Relaxed structures from a DFT study of atomic F adsorbed on Al-terminated γ-TiAl(110) precovered with 21.2 F per nm²

They can include metastable forms and reference structures, such as a clean host or a free molecule. Learned potentials proposed many of the starting structures, and made any amorphous part.

A slab (Al48F29Ti36), relaxed in rev-vdW-DF2 with the first 48 atoms held:
113
Lattice="12.1905 0 0 -4.0635 11.2331 0 0 0 25" pbc="T T F"
Al 0 1.404 6
Al 4.064 1.404 6
Al 8.127 1.404 6
Al 0 4.212 6
Al 4.064 4.212 6
Al 8.127 4.212 6
Al 0 7.021 6
Al 4.064 7.021 6
Al 8.127 7.021 6
Al 0 9.829 6
Al 4.064 9.829 6
Al 8.127 9.829 6
Ti 2.032 0 7.404
Ti 6.095 0 7.404
Ti 10.159 0 7.404
Ti 2.032 2.808 7.404
Ti 6.095 2.808 7.404
Ti 10.159 2.808 7.404
Ti -2.032 5.617 7.404
Ti 2.032 5.617 7.404
Ti 6.095 5.617 7.404
Ti -2.032 8.425 7.404
Ti 2.032 8.425 7.404
Ti 6.095 8.425 7.404
Al 0 1.404 8.808
Al 4.064 1.404 8.808
Al 8.127 1.404 8.808
Al 0 4.212 8.808
Al 4.064 4.212 8.808
Al 8.127 4.212 8.808
Al 0 7.021 8.808
Al 4.064 7.021 8.808
Al 8.127 7.021 8.808
Al 0 9.829 8.808
Al 4.064 9.829 8.808
Al 8.127 9.829 8.808
Ti 2.032 0 10.212
Ti 6.095 0 10.212
Ti 10.159 0 10.212
Ti 2.032 2.808 10.212
Ti 6.095 2.808 10.212
Ti 10.159 2.808 10.212
Ti -2.032 5.617 10.212
Ti 2.032 5.617 10.212
Ti 6.095 5.617 10.212
Ti -2.032 8.425 10.212
Ti 2.032 8.425 10.212
Ti 6.095 8.425 10.212
Al 0.008 1.442 11.648
Al 4.09 1.386 11.645
Al 8.145 1.408 11.555
Al 4.09 4.177 11.6
Al 8.105 4.213 11.575
Al 4.103 7.017 11.594
Al 8.074 7.047 11.563
Al 4.106 9.832 11.576
Al 8.08 9.829 11.588
Al 0.014 4.225 11.701
Al -0.002 7.041 11.709
Al -0.002 9.802 11.801
Ti 10.085 2.796 12.904
Ti 9.957 5.619 12.939
Ti -2.156 11.225 12.95
Ti 10.186 0.035 13.019
Ti 6.209 0.053 12.959
Ti 2.105 2.79 13.009
Ti 6.18 2.867 12.972
Ti 2.188 5.589 13.028
Ti 6.159 5.616 13.037
Ti 2.204 8.407 13.043
Ti 6.064 8.426 13.026
Ti -2.223 8.401 13.074
Al -0.003 7.039 14.317
F 6.863 1.474 14.438
Al -0.085 4.353 14.407
F 2.927 9.911 14.385
F 9.189 6.81 14.49
F -2.902 9.919 14.496
F 10.267 4.253 14.624
F 4.638 5.31 14.623
F 2.775 6.924 14.617
F 4.84 0.091 14.713
F 2.461 1.344 14.676
Al -0.283 9.809 14.726
F 2.486 4.173 14.775
F 4.564 2.668 14.88
Al 11.396 1.425 15.093
Al 8.635 1.497 15.146
F 1.026 8.591 15.094
Al 7.452 6.99 15.203
F -1.205 8.232 15.2
Al 4.661 9.824 15.179
Al 7.522 9.911 15.176
Al 7.077 4.247 15.41
Al 4.425 7.022 15.43
F 0.154 2.952 15.561
F 0.044 5.764 15.653
Al 3.882 1.222 15.925
Al 3.949 4.121 15.907
F 8.124 0.069 16.104
F 0.064 0.195 16.096
F 7.993 2.899 16.123
F 8.095 8.421 16.112
F -0.898 10.729 16.181
F 10.127 1.72 16.323
F 7.984 5.542 16.274
F 3.908 8.527 16.271
F 5.927 6.908 16.404
F 6.108 9.886 16.363
F 5.648 4.091 16.574
F 3.606 5.698 16.67
F 3.167 2.767 16.789
F 5.072 1.102 17.092

A slab (Al48F29Ti36), relaxed in rev-vdW-DF2 with the first 48 atoms held:
113
Lattice="12.1905 0 0 -4.0635 11.2331 0 0 0 25" pbc="T T F"
Al 0 1.404 6
Al 4.064 1.404 6
Al 8.127 1.404 6
Al 0 4.212 6
Al 4.064 4.212 6
Al 8.127 4.212 6
Al 0 7.021 6
Al 4.064 7.021 6
Al 8.127 7.021 6
Al 0 9.829 6
Al 4.064 9.829 6
Al 8.127 9.829 6
Ti 2.032 0 7.404
Ti 6.095 0 7.404
Ti 10.159 0 7.404
Ti 2.032 2.808 7.404
Ti 6.095 2.808 7.404
Ti 10.159 2.808 7.404
Ti -2.032 5.617 7.404
Ti 2.032 5.617 7.404
Ti 6.095 5.617 7.404
Ti -2.032 8.425 7.404
Ti 2.032 8.425 7.404
Ti 6.095 8.425 7.404
Al 0 1.404 8.808
Al 4.064 1.404 8.808
Al 8.127 1.404 8.808
Al 0 4.212 8.808
Al 4.064 4.212 8.808
Al 8.127 4.212 8.808
Al 0 7.021 8.808
Al 4.064 7.021 8.808
Al 8.127 7.021 8.808
Al 0 9.829 8.808
Al 4.064 9.829 8.808
Al 8.127 9.829 8.808
Ti 2.032 0 10.212
Ti 6.095 0 10.212
Ti 10.159 0 10.212
Ti 2.032 2.808 10.212
Ti 6.095 2.808 10.212
Ti 10.159 2.808 10.212
Ti -2.032 5.617 10.212
Ti 2.032 5.617 10.212
Ti 6.095 5.617 10.212
Ti -2.032 8.425 10.212
Ti 2.032 8.425 10.212
Ti 6.095 8.425 10.212
Al 4.077 1.411 11.608
Al 8.127 1.381 11.579
Al 4.089 4.2 11.606
Al 8.11 4.212 11.584
Al 4.119 7.03 11.6
Al 8.071 7.052 11.554
Al 4.076 9.849 11.637
Al 8.109 9.877 11.601
Al 0.033 1.436 11.674
Al 0.021 4.25 11.703
Al -0.005 7.021 11.664
Al -0.014 9.754 11.668
Ti 6.171 2.828 12.939
Ti 10.082 2.776 12.899
Ti 9.945 5.707 12.93
Ti 2.071 0.034 12.983
Ti 10.19 0.014 13.008
Ti 2.095 2.846 12.986
Ti 6.19 5.63 13.021
Ti 2.201 5.691 13.05
Ti -2.252 8.42 12.967
Ti 2.235 8.414 13.041
Ti 1.974 11.178 12.973
Ti 6.105 8.46 13.075
Al -0.015 7.267 14.259
F 6.73 1.333 14.394
Al -0.098 4.393 14.415
F -2.585 9.864 14.534
F 0.059 11.198 14.496
F 10.251 4.325 14.571
F 4.62 5.358 14.594
F 9.398 6.977 14.566
F 2.212 1.491 14.731
F 2.771 7.051 14.716
F 4.466 2.657 14.807
F 2 9.791 14.785
F 2.464 4.225 14.869
Al 8.583 1.435 15.021
Al 11.378 1.489 15.073
Al 7.766 9.897 15.126
Al 7.557 7.012 15.176
Al 7.126 4.229 15.29
Al 4.983 9.77 15.269
Al 4.477 7.063 15.445
F 0.002 5.861 15.522
F -0.166 8.579 15.542
F 0.061 3.038 15.637
Al 3.683 1.258 15.783
Al 3.986 4.154 15.884
F 0.176 0.258 15.954
F 7.942 2.815 16.029
F 4.064 11.188 15.964
F 8.217 8.424 16.139
Al 0.721 10.092 16.119
F 8.076 5.494 16.164
F 10.078 1.645 16.281
F 4.062 8.58 16.334
F 5.264 0.682 16.445
F 6.022 6.883 16.371
F 6.343 9.969 16.425
F 5.694 4.054 16.482
F -0.92 10.987 16.637
F 3.695 5.713 16.698
F 3.352 2.721 16.854
F 1.385 9.433 17.485

A slab (Al48F29Ti36), relaxed in rev-vdW-DF2 with the first 48 atoms held:
113
Lattice="12.1905 0 0 -4.0635 11.2331 0 0 0 25" pbc="T T F"
Al 0 1.404 6
Al 4.064 1.404 6
Al 8.127 1.404 6
Al 0 4.212 6
Al 4.064 4.212 6
Al 8.127 4.212 6
Al 0 7.021 6
Al 4.064 7.021 6
Al 8.127 7.021 6
Al 0 9.829 6
Al 4.064 9.829 6
Al 8.127 9.829 6
Ti 2.032 0 7.404
Ti 6.095 0 7.404
Ti 10.159 0 7.404
Ti 2.032 2.808 7.404
Ti 6.095 2.808 7.404
Ti 10.159 2.808 7.404
Ti -2.032 5.617 7.404
Ti 2.032 5.617 7.404
Ti 6.095 5.617 7.404
Ti -2.032 8.425 7.404
Ti 2.032 8.425 7.404
Ti 6.095 8.425 7.404
Al 0 1.404 8.808
Al 4.064 1.404 8.808
Al 8.127 1.404 8.808
Al 0 4.212 8.808
Al 4.064 4.212 8.808
Al 8.127 4.212 8.808
Al 0 7.021 8.808
Al 4.064 7.021 8.808
Al 8.127 7.021 8.808
Al 0 9.829 8.808
Al 4.064 9.829 8.808
Al 8.127 9.829 8.808
Ti 2.032 0 10.212
Ti 6.095 0 10.212
Ti 10.159 0 10.212
Ti 2.032 2.808 10.212
Ti 6.095 2.808 10.212
Ti 10.159 2.808 10.212
Ti -2.032 5.617 10.212
Ti 2.032 5.617 10.212
Ti 6.095 5.617 10.212
Ti -2.032 8.425 10.212
Ti 2.032 8.425 10.212
Ti 6.095 8.425 10.212
Al 0.012 1.439 11.644
Al 4.085 1.383 11.625
Al 8.144 1.419 11.56
Al 4.086 4.188 11.604
Al 8.099 4.204 11.587
Al 4.103 7.016 11.603
Al 8.074 7.035 11.565
Al 4.105 9.836 11.577
Al 8.082 9.826 11.581
Al 0.026 4.223 11.71
Al -0.001 7.036 11.712
Al -0.006 9.795 11.792
Ti 6.19 0.07 12.943
Ti 10.102 2.801 12.906
Ti 9.963 5.607 12.944
Ti -2.162 11.205 12.941
Ti 10.184 0.054 13.021
Ti 2.119 2.766 13.001
Ti 6.12 2.873 12.987
Ti 2.193 5.58 13.043
Ti 6.143 5.598 13.024
Ti 2.189 8.413 13.042
Ti 6.073 8.433 13
Ti -2.225 8.381 13.078
Al 0.01 7.021 14.325
F 6.841 1.496 14.422
Al -0.049 4.338 14.449
F 2.916 9.952 14.351
F 9.176 6.772 14.512
F -2.907 9.9 14.496
F 2.452 1.281 14.615
F 10.295 4.242 14.614
F 2.791 6.933 14.609
F 4.82 0.077 14.669
Al -0.287 9.787 14.708
F 2.402 4.104 14.75
F 4.53 5.324 14.819
F 4.509 2.67 14.901
Al 4.584 7.181 15.042
Al 11.376 1.422 15.116
Al 8.611 1.534 15.147
F 1.031 8.586 15.077
Al 7.446 6.968 15.206
F -1.204 8.208 15.19
Al 4.659 9.917 15.159
Al 7.517 9.91 15.169
Al 6.936 4.244 15.475
F 0.14 2.933 15.59
F 0.039 5.756 15.665
Al 3.889 1.18 15.916
Al 3.813 4.071 16.04
F 8.089 0.111 16.112
F 0.062 0.191 16.093
F 7.952 2.924 16.111
F 8.066 8.413 16.104
F 3.961 8.534 16.113
F -0.89 10.696 16.167
F 10.099 1.741 16.329
F 7.905 5.532 16.293
F 5.866 6.923 16.306
F 6.101 9.933 16.346
F 5.566 4.036 16.652
F 3.073 2.571 16.777
F 5.133 1.054 17.028
F 3.207 5.295 17.008

A slab (Al48F29Ti36), relaxed in rev-vdW-DF2 with the first 48 atoms held:
113
Lattice="12.1905 0 0 -4.0635 11.2331 0 0 0 25" pbc="T T F"
Al 0 1.404 6
Al 4.064 1.404 6
Al 8.127 1.404 6
Al 0 4.212 6
Al 4.064 4.212 6
Al 8.127 4.212 6
Al 0 7.021 6
Al 4.064 7.021 6
Al 8.127 7.021 6
Al 0 9.829 6
Al 4.064 9.829 6
Al 8.127 9.829 6
Ti 2.032 0 7.404
Ti 6.095 0 7.404
Ti 10.159 0 7.404
Ti 2.032 2.808 7.404
Ti 6.095 2.808 7.404
Ti 10.159 2.808 7.404
Ti -2.032 5.617 7.404
Ti 2.032 5.617 7.404
Ti 6.095 5.617 7.404
Ti -2.032 8.425 7.404
Ti 2.032 8.425 7.404
Ti 6.095 8.425 7.404
Al 0 1.404 8.808
Al 4.064 1.404 8.808
Al 8.127 1.404 8.808
Al 0 4.212 8.808
Al 4.064 4.212 8.808
Al 8.127 4.212 8.808
Al 0 7.021 8.808
Al 4.064 7.021 8.808
Al 8.127 7.021 8.808
Al 0 9.829 8.808
Al 4.064 9.829 8.808
Al 8.127 9.829 8.808
Ti 2.032 0 10.212
Ti 6.095 0 10.212
Ti 10.159 0 10.212
Ti 2.032 2.808 10.212
Ti 6.095 2.808 10.212
Ti 10.159 2.808 10.212
Ti -2.032 5.617 10.212
Ti 2.032 5.617 10.212
Ti 6.095 5.617 10.212
Ti -2.032 8.425 10.212
Ti 2.032 8.425 10.212
Ti 6.095 8.425 10.212
Al 4.081 1.399 11.583
Al 8.12 1.387 11.592
Al 4.104 4.208 11.584
Al 8.078 4.201 11.562
Al 4.119 7.037 11.598
Al 8.084 7.038 11.561
Al -0.023 9.732 11.646
Al 4.067 9.84 11.646
Al 8.118 9.879 11.606
Al 0.042 1.44 11.71
Al 0.03 4.24 11.679
Al -0.017 7.003 11.68
Ti 6.106 2.803 12.943
Ti 2.111 0.027 12.975
Ti 10.157 0.023 12.976
Ti 10.092 2.815 12.968
Ti 2.184 2.862 12.998
Ti 6.183 5.646 13.029
Ti 9.896 5.622 13.032
Ti -2.227 8.401 12.968
Ti 2.196 8.372 13.03
Ti 1.932 11.128 12.959
Ti 2.238 5.629 13.076
Ti 6.134 8.467 13.071
F 6.743 1.269 14.341
Al -0.063 4.268 14.306
Al -0.038 7.108 14.278
F 9.258 4.252 14.549
F -2.579 9.87 14.507
F 0.087 11.159 14.469
F 4.714 5.378 14.591
F 9.401 6.994 14.59
F 2.296 1.496 14.727
F 2.799 7.007 14.713
F 4.595 2.609 14.786
F 2.63 4.18 14.846
F 1.985 9.712 14.774
Al 8.579 1.37 15.036
Al 11.365 1.683 15.088
Al 7.764 9.913 15.093
Al 7.438 4.266 15.193
Al 7.537 7.052 15.247
Al 4.987 9.739 15.256
F -0.167 5.736 15.507
Al 4.476 7.037 15.489
F -0.196 8.504 15.481
F 0.137 0.319 15.8
Al 3.762 1.226 15.771
F 0.167 3.083 15.751
Al 4.147 4.123 15.876
F 7.883 2.722 16.013
F 4.05 11.137 15.969
Al 0.706 10.008 16.098
F 8.238 8.482 16.152
F 10.068 1.641 16.306
F 8.054 5.594 16.276
F 4.046 8.571 16.33
F 5.313 0.579 16.429
F 5.83 4.082 16.414
F 6.02 6.959 16.415
F 6.351 10.001 16.398
F -0.898 10.951 16.602
F 3.766 5.681 16.69
F 3.494 2.689 16.842
F 1.329 9.311 17.463

A slab (Al48F30Ti36), relaxed in rev-vdW-DF2 with the first 48 atoms held:
114
Lattice="12.1905 0 0 -4.0635 11.2331 0 0 0 25" pbc="T T F"
Al 0 1.404 6
Al 4.064 1.404 6
Al 8.127 1.404 6
Al 0 4.212 6
Al 4.064 4.212 6
Al 8.127 4.212 6
Al 0 7.021 6
Al 4.064 7.021 6
Al 8.127 7.021 6
Al 0 9.829 6
Al 4.064 9.829 6
Al 8.127 9.829 6
Ti 2.032 0 7.404
Ti 6.095 0 7.404
Ti 10.159 0 7.404
Ti 2.032 2.808 7.404
Ti 6.095 2.808 7.404
Ti 10.159 2.808 7.404
Ti -2.032 5.617 7.404
Ti 2.032 5.617 7.404
Ti 6.095 5.617 7.404
Ti -2.032 8.425 7.404
Ti 2.032 8.425 7.404
Ti 6.095 8.425 7.404
Al 0 1.404 8.808
Al 4.064 1.404 8.808
Al 8.127 1.404 8.808
Al 0 4.212 8.808
Al 4.064 4.212 8.808
Al 8.127 4.212 8.808
Al 0 7.021 8.808
Al 4.064 7.021 8.808
Al 8.127 7.021 8.808
Al 0 9.829 8.808
Al 4.064 9.829 8.808
Al 8.127 9.829 8.808
Ti 2.032 0 10.212
Ti 6.095 0 10.212
Ti 10.159 0 10.212
Ti 2.032 2.808 10.212
Ti 6.095 2.808 10.212
Ti 10.159 2.808 10.212
Ti -2.032 5.617 10.212
Ti 2.032 5.617 10.212
Ti 6.095 5.617 10.212
Ti -2.032 8.425 10.212
Ti 2.032 8.425 10.212
Ti 6.095 8.425 10.212
Al 4.078 7.002 11.535
Al 4.079 1.371 11.632
Al 8.113 1.41 11.58
Al 4.079 4.181 11.586
Al 8.109 4.227 11.623
Al 8.081 7.069 11.6
Al 4.056 9.868 11.578
Al 0.03 1.397 11.702
Al 0.04 7.034 11.674
Al 0.023 9.788 11.683
Al 8.12 9.853 11.683
Al 0.019 4.231 11.761
Ti 6.103 2.88 12.947
Ti 10.108 0.029 12.972
Ti 2.094 2.744 12.989
Ti 10.119 2.765 12.968
Ti 2.184 5.614 12.962
Ti 6.156 5.648 13
Ti 10.002 5.715 13.015
Ti 2.196 8.386 12.985
Ti 5.996 8.461 13.012
Ti -1.963 11.194 13.039
Ti 2.038 11.214 12.954
Ti -2.156 8.435 13.054
Al -0.063 6.84 14.291
F 6.653 1.435 14.406
F 4.479 8.166 14.513
F 2.357 4.18 14.64
F 4.418 5.531 14.636
F 2.643 9.87 14.646
F 2.323 1.351 14.714
Al -0.625 4.223 14.711
F 2.425 6.936 14.695
F 9.203 7.282 14.706
F -1.725 9.753 14.745
F 4.398 2.722 14.778
F 0.347 11.134 14.974
F 0.43 8.384 15.137
Al 8.426 1.554 15.154
Al 11.178 1.554 15.184
Al 7.443 7.145 15.154
Al 6.945 4.414 15.335
Al 6.534 9.954 15.384
F 0.225 5.603 15.664
Al 3.812 4.154 15.789
Al 3.98 6.99 15.752
F 0.012 2.895 15.914
F 11.754 0.035 16.044
Al 3.768 1.352 15.977
F 7.84 3.045 16.034
Al -0.368 9.737 16.118
F 7.506 8.65 16.221
F 7.828 5.716 16.269
Al 3.116 9.969 16.341
F 7.556 0.442 16.41
F 9.833 1.634 16.418
F 5.492 4.22 16.468
F 5.551 6.982 16.469
F 5.018 9.85 16.481
F 3.026 2.874 16.742
F 3.286 5.592 16.723
F 3.195 8.243 16.79
F 2.97 0.012 16.861
F 5.146 1.485 16.934
F 1.429 9.973 16.928
F -1.036 8.645 17.189

A slab (Al48F30Ti36), relaxed in rev-vdW-DF2 with the first 48 atoms held:
114
Lattice="12.1905 0 0 -4.0635 11.2331 0 0 0 25" pbc="T T F"
Al 0 1.404 6
Al 4.064 1.404 6
Al 8.127 1.404 6
Al 0 4.212 6
Al 4.064 4.212 6
Al 8.127 4.212 6
Al 0 7.021 6
Al 4.064 7.021 6
Al 8.127 7.021 6
Al 0 9.829 6
Al 4.064 9.829 6
Al 8.127 9.829 6
Ti 2.032 0 7.404
Ti 6.095 0 7.404
Ti 10.159 0 7.404
Ti 2.032 2.808 7.404
Ti 6.095 2.808 7.404
Ti 10.159 2.808 7.404
Ti -2.032 5.617 7.404
Ti 2.032 5.617 7.404
Ti 6.095 5.617 7.404
Ti -2.032 8.425 7.404
Ti 2.032 8.425 7.404
Ti 6.095 8.425 7.404
Al 0 1.404 8.808
Al 4.064 1.404 8.808
Al 8.127 1.404 8.808
Al 0 4.212 8.808
Al 4.064 4.212 8.808
Al 8.127 4.212 8.808
Al 0 7.021 8.808
Al 4.064 7.021 8.808
Al 8.127 7.021 8.808
Al 0 9.829 8.808
Al 4.064 9.829 8.808
Al 8.127 9.829 8.808
Ti 2.032 0 10.212
Ti 6.095 0 10.212
Ti 10.159 0 10.212
Ti 2.032 2.808 10.212
Ti 6.095 2.808 10.212
Ti 10.159 2.808 10.212
Ti -2.032 5.617 10.212
Ti 2.032 5.617 10.212
Ti 6.095 5.617 10.212
Ti -2.032 8.425 10.212
Ti 2.032 8.425 10.212
Ti 6.095 8.425 10.212
Al 4.089 1.391 11.621
Al 8.126 1.404 11.566
Al 4.084 4.197 11.604
Al 8.116 4.234 11.598
Al 4.074 7.014 11.576
Al 8.081 7.06 11.588
Al 0.023 9.812 11.647
Al 4.07 9.852 11.592
Al 0.027 1.427 11.689
Al 0.027 4.236 11.722
Al 0.007 7 11.708
Al 8.12 9.86 11.666
Ti 10.067 2.794 12.921
Ti 6.137 2.872 12.945
Ti 2.064 0.016 12.985
Ti 6.129 0.007 12.951
Ti 10.151 0.049 12.994
Ti 2.127 2.772 12.998
Ti 6.185 5.619 13.014
Ti 2.201 5.667 13.03
Ti 9.962 5.74 12.991
Ti -2.163 8.424 12.995
Ti 6.037 8.43 13.009
Ti 2.064 8.427 13.084
F 6.731 1.437 14.419
Al -0.109 4.232 14.427
Al 0.015 7.177 14.407
F 10.252 4.344 14.635
F 4.651 8.116 14.614
F -1.673 9.812 14.574
F 2.888 9.868 14.575
F 4.603 0.009 14.743
F 4.504 5.458 14.709
F 9.314 7.158 14.677
F 2.382 1.304 14.75
F 4.455 2.676 14.824
F 2.415 4.16 14.751
F 2.558 6.927 14.812
Al 11.269 1.397 15.111
Al 8.505 1.486 15.131
Al 7.528 7.061 15.118
Al 7.004 4.357 15.343
Al 6.688 9.923 15.337
F 0.185 5.635 15.527
Al -0.011 9.634 15.538
F 0.05 2.872 15.674
Al 4.114 6.921 15.819
Al 3.894 4.079 15.865
Al 3.83 1.247 15.966
F 7.957 3.003 16
F 7.831 11.218 16.102
F -0.522 8.055 16.163
F 7.643 8.586 16.158
F 7.932 5.646 16.255
Al 3.333 9.893 16.275
F 7.666 0.384 16.424
F 9.965 1.647 16.355
F 5.588 4.119 16.52
F 5.688 6.884 16.531
F 5.2 9.831 16.482
F 1.56 9.81 16.645
F -0.833 10.887 16.639
F 3.102 2.76 16.794
F 3.408 5.523 16.816
F 3.4 8.215 16.877
F 5.182 1.332 16.964

A slab (Al48F30Ti36), relaxed in rev-vdW-DF2 with the first 48 atoms held:
114
Lattice="12.1905 0 0 -4.0635 11.2331 0 0 0 25" pbc="T T F"
Al 0 1.404 6
Al 4.064 1.404 6
Al 8.127 1.404 6
Al 0 4.212 6
Al 4.064 4.212 6
Al 8.127 4.212 6
Al 0 7.021 6
Al 4.064 7.021 6
Al 8.127 7.021 6
Al 0 9.829 6
Al 4.064 9.829 6
Al 8.127 9.829 6
Ti 2.032 0 7.404
Ti 6.095 0 7.404
Ti 10.159 0 7.404
Ti 2.032 2.808 7.404
Ti 6.095 2.808 7.404
Ti 10.159 2.808 7.404
Ti -2.032 5.617 7.404
Ti 2.032 5.617 7.404
Ti 6.095 5.617 7.404
Ti -2.032 8.425 7.404
Ti 2.032 8.425 7.404
Ti 6.095 8.425 7.404
Al 0 1.404 8.808
Al 4.064 1.404 8.808
Al 8.127 1.404 8.808
Al 0 4.212 8.808
Al 4.064 4.212 8.808
Al 8.127 4.212 8.808
Al 0 7.021 8.808
Al 4.064 7.021 8.808
Al 8.127 7.021 8.808
Al 0 9.829 8.808
Al 4.064 9.829 8.808
Al 8.127 9.829 8.808
Ti 2.032 0 10.212
Ti 6.095 0 10.212
Ti 10.159 0 10.212
Ti 2.032 2.808 10.212
Ti 6.095 2.808 10.212
Ti 10.159 2.808 10.212
Ti -2.032 5.617 10.212
Ti 2.032 5.617 10.212
Ti 6.095 5.617 10.212
Ti -2.032 8.425 10.212
Ti 2.032 8.425 10.212
Ti 6.095 8.425 10.212
Al 8.082 7.019 11.544
Al -0.033 1.389 11.618
Al 8.153 1.426 11.592
Al 0.025 4.194 11.633
Al 4.065 4.198 11.642
Al 8.179 4.216 11.59
Al 4.076 7.014 11.624
Al 4.064 9.833 11.569
Al 8.074 9.811 11.556
Al 4.086 1.398 11.672
Al 0.004 7.056 11.715
Al 0.003 9.809 11.819
Ti 1.963 2.679 12.92
Ti 6.193 2.874 12.912
Ti 6.112 5.652 12.921
Ti 6.073 8.476 12.933
Ti -2.187 11.202 12.911
Ti 6 11.227 12.941
Ti 6.177 0.069 12.99
Ti -1.958 5.482 13.041
Ti 2.074 5.619 12.989
Ti -2.212 8.366 13.03
Ti 10.158 2.791 13.107
Ti 2.212 8.41 13.116
F 9.147 6.805 14.214
Al -0.009 6.943 14.399
F -2.997 9.9 14.411
F 2.892 9.964 14.442
F 6.672 1.552 14.499
Al 4.13 3.823 14.486
F 6.84 4.251 14.464
F 2.298 1.262 14.573
F 2.311 4.089 14.554
Al -0.264 9.81 14.653
F 2.912 6.837 14.752
Al 8.468 1.495 14.906
F 4.711 0.123 14.96
F -1.245 8.217 15.03
F -0.571 2.489 15.083
F 1.015 8.564 15.059
Al 7.485 10.005 15.137
Al 8.704 4.277 15.249
Al 4.653 9.898 15.187
Al 7.086 7.072 15.257
Al -0.617 4.486 15.437
F 4.479 5.119 15.646
F 4.101 2.597 15.79
F 0.031 0.206 16.032
F 0.103 6.131 16.005
F 7.991 8.437 16.01
F 8.148 0.167 16.08
F 7.945 5.695 16.096
F -1.155 10.472 16.1
F 8.171 2.814 16.168
Al 3.98 6.805 16.228
F 3.92 8.61 16.22
Al 3.465 0.974 16.268
F 6.096 9.98 16.345
F 10.131 4.45 16.49
F 5.756 6.99 16.543
F 0.529 3.724 16.644
Al 0.192 1.902 16.664
F 1.91 1.596 17.012
F 4.416 0.784 17.615
F 3.093 6.395 17.555
F 11.298 1.822 17.906

A slab (Al48F29Ti36), relaxed in rev-vdW-DF2 with the first 48 atoms held:
113
Lattice="12.1905 0 0 -4.0635 11.2331 0 0 0 25" pbc="T T F"
Al 0 1.404 6
Al 4.064 1.404 6
Al 8.127 1.404 6
Al 0 4.212 6
Al 4.064 4.212 6
Al 8.127 4.212 6
Al 0 7.021 6
Al 4.064 7.021 6
Al 8.127 7.021 6
Al 0 9.829 6
Al 4.064 9.829 6
Al 8.127 9.829 6
Ti 2.032 0 7.404
Ti 6.095 0 7.404
Ti 10.159 0 7.404
Ti 2.032 2.808 7.404
Ti 6.095 2.808 7.404
Ti 10.159 2.808 7.404
Ti -2.032 5.617 7.404
Ti 2.032 5.617 7.404
Ti 6.095 5.617 7.404
Ti -2.032 8.425 7.404
Ti 2.032 8.425 7.404
Ti 6.095 8.425 7.404
Al 0 1.404 8.808
Al 4.064 1.404 8.808
Al 8.127 1.404 8.808
Al 0 4.212 8.808
Al 4.064 4.212 8.808
Al 8.127 4.212 8.808
Al 0 7.021 8.808
Al 4.064 7.021 8.808
Al 8.127 7.021 8.808
Al 0 9.829 8.808
Al 4.064 9.829 8.808
Al 8.127 9.829 8.808
Ti 2.032 0 10.212
Ti 6.095 0 10.212
Ti 10.159 0 10.212
Ti 2.032 2.808 10.212
Ti 6.095 2.808 10.212
Ti 10.159 2.808 10.212
Ti -2.032 5.617 10.212
Ti 2.032 5.617 10.212
Ti 6.095 5.617 10.212
Ti -2.032 8.425 10.212
Ti 2.032 8.425 10.212
Ti 6.095 8.425 10.212
Al 4.084 1.402 11.624
Al 8.121 1.4 11.567
Al 4.092 4.201 11.609
Al 8.106 4.224 11.603
Al 4.092 7.015 11.567
Al 8.079 7.066 11.598
Al 4.076 9.846 11.58
Al 0.025 1.413 11.691
Al 0.015 4.235 11.725
Al 0.003 6.999 11.659
Al 0.014 9.8 11.659
Al 8.132 9.861 11.68
Ti 10.071 2.728 12.939
Ti 2.077 11.22 12.906
Ti 2.085 0.036 13.009
Ti 10.137 0.005 13.011
Ti 2.109 2.807 12.998
Ti 6.145 2.867 12.957
Ti 6.17 5.647 13.038
Ti 2.221 5.662 13.028
Ti 9.955 5.694 12.972
Ti -2.134 8.423 12.996
Ti 2.128 8.375 13.004
Ti 6.054 8.47 13.075
Al -0.031 7.068 14.299
F 6.655 1.354 14.438
Al -0.156 4.198 14.435
F 2.527 9.835 14.522
F 10.192 4.297 14.624
F 9.366 7.02 14.63
F 4.626 8.302 14.583
F 4.294 0.09 14.713
F 4.524 5.619 14.725
F -1.77 9.808 14.675
F 2.261 1.48 14.755
F 4.427 2.781 14.838
F 2.429 4.279 14.766
F 2.537 7.059 14.799
Al 11.235 1.433 15.145
Al 7.579 7.038 15.119
Al 8.436 1.261 15.206
Al 7.02 4.285 15.348
F 0.146 5.613 15.522
Al 6.88 9.892 15.489
F -0.032 2.913 15.756
Al 4.089 7.183 15.845
Al -0.267 9.799 15.799
Al 3.727 1.401 15.937
Al 3.908 4.262 15.864
F -0.529 8.018 15.916
F 12.116 0.083 15.956
F 7.888 2.857 16.005
F 7.966 8.522 16.108
F 7.914 5.595 16.256
Al 2.278 9.981 16.327
F 7.596 0.046 16.365
F 9.911 1.515 16.387
F 5.588 4.194 16.534
F 5.668 7.072 16.535
F -1.102 11.136 16.734
F 3.15 2.921 16.828
F 3.417 5.717 16.812
F 3.259 8.516 16.793
F 5.832 9.93 16.806
F 5.147 1.238 16.865
